Computed values

crystal	space group	case	method	result
trigonal Co2AlSi2	#164	-	AM05	density of states within about 0.4 eV of the Fermi level 0.330 states/eV per atom
Pd2Au3In3	P31m	neutral Pd-on-In antisite, 24-atom cell	optB88-vdW	density of states within about 0.4 eV of the Fermi level 0.327 states/eV per atom
tetragonal ZrNi8	#139	-	GGA-PBEsol	density of states within about 0.4 eV of the Fermi level 1.365 states/eV per atom; spin polarisation near the Fermi level -31.62 %; largest spin moment on one atom 0.335 μB
hexagonal Mg2Pd3Sn3	#193	Pb_Mg, 1 in every 8 substituted	WC	density of states within about 0.4 eV of the Fermi level 0.349 states/eV per atom
In2BiO2	Fmmm	-	HSE	density of states within about 0.4 eV of the Fermi level 0.247 states/eV per atom
tetragonal La2RuAgC	#123	La_i[0], 30-atom supercell	r²SCAN	density of states within about 0.4 eV of the Fermi level 0.586 states/eV per atom
tetragonal Nb4Ir5	#139	-	GGA-PBEsol	density of states within about 0.4 eV of the Fermi level 0.720 states/eV per atom
Ta3Sn	Pm-3n	W substituting for Ta, 1 in 24	r²SCAN+SOC	density of states within about 0.4 eV of the Fermi level 0.911 states/eV per atom
Ba2IrO4	I4/mmm	Si substituting for O (next to 1 Ir), 1 in 20	HISS	density of states within about 0.4 eV of the Fermi level 0.163 states/eV per atom
rhombohedral La8CoPd3	#166	-	WC	density of states within about 0.4 eV of the Fermi level 1.159 states/eV per atom
trigonal Ge4Si5C3	#156	V_Si[0] (site 4 of 5), 48-atom supercell	MVS	density of states within about 0.4 eV of the Fermi level 0.110 states/eV per atom
tetragonal NbIr	#123	W_Nb, dopant: W, 6.25%	OFR2	density of states within about 0.4 eV of the Fermi level 0.797 states/eV per atom
monoclinic HfZr3Pd4Ge4	#8	-	GGA-PBEsol	density of states within about 0.4 eV of the Fermi level 0.288 states/eV per atom; energy of mixing from ZrPdGe and HfPdGe in the P63mc structure -0.640 meV/atom
cubic Mg2LaAg	#216	K_La, 1 in every 8 substituted	r²SCAN+D3(BJ)	density of states within about 0.4 eV of the Fermi level 0.600 states/eV per atom
orthorhombic TaNbV2Ni12	#42	-	GGA-PBEsol	density of states within about 0.4 eV of the Fermi level 0.766 states/eV per atom; energy of mixing from TaVNi6 and NbVNi6 in the Pmm2 structure -0.015 meV/atom
A15 Mo3Al	-	Ge_Mo, 1 in every 24 substituted	r²SCAN	density of states within about 0.4 eV of the Fermi level 0.481 states/eV per atom
monoclinic Ta3W5C3N5	#6	V_N[0] (site 3 of 5), 32-atom supercell	r²SCAN+SOC	density of states within about 0.4 eV of the Fermi level 0.385 states/eV per atom
cubic TiNb15	#221	V_Nb[0] (site 2 of 4), 32-atom supercell	GGA-PBEsol	density of states within about 0.4 eV of the Fermi level 1.301 states/eV per atom
monoclinic Y2Co2Sn	#10	-	DFT-LDA	density of states within about 0.4 eV of the Fermi level 0.953 states/eV per atom; spin polarisation near the Fermi level -16.79 %; largest spin moment on one atom 0.761 μB
cubic TiAl7	#225	-	r²SCAN+rVV10	density of states within about 0.4 eV of the Fermi level 0.565 states/eV per atom
tetragonal Cs2NbClI5	#107	Br_Cl, 1 in every 4 substituted	HISS	density of states within about 0.4 eV of the Fermi level 0.286 states/eV per atom
Hf2Nb2S7Te	Cm	As substituting for S (site 2 of 7), 1 in 14	DFT-LDA	density of states within about 0.4 eV of the Fermi level 0.440 states/eV per atom
triclinic SnSi6C2Ge5	#1	-	HSE	density of states within about 0.4 eV of the Fermi level 0.070 states/eV per atom
trigonal Ag2IrF6	#162	V_Ag[0], 27-atom supercell	r²SCAN+rVV10	density of states within about 0.4 eV of the Fermi level 0.365 states/eV per atom; spin polarisation near the Fermi level -78.54 %; net spin moment of the cell 4 μB; largest spin moment on one atom 0.708 μB